Q: What does r2SCAN+U give for Rb2InCrCl6 (space group P21/c)?
A: The crystallographic density Dx is 3.13 g/cm³ and the energy relative to the most stable decomposition products is 45 meV/atom.